Tl₂Ti₄O₉ in No. 12 / DFT-r2SCAN / net magnetic moment: 0.0 μB/atom
ScZr₂Ga₂ in No. 127 / DFT-PBEsol / net magnetic moment: 0.0 μB/atom
SrZn₂P₂ in No. 62 / DFT-r2SCAN / net magnetic moment: 0.0 μB/atom
Th3P4-type Tb₃S₄ / DFT-r2SCAN (remark: 4f moments left out) / net magnetic moment: 0.0 μB/atom
CuS in No. 166 / DFT-PBEsol / net magnetic moment: 0.0 μB/atom
Li₂Pd₂Sn in No. 160 / DFT-r2SCAN / net magnetic moment: 0.0 μB/atom
CrO₃ in No. 63 / r2SCAN+rVV10 / net magnetic moment: 0.0 μB/atom
LiBaCl₃ in No. 140 / DFT-r2SCAN / net magnetic moment: 0.0 μB/atom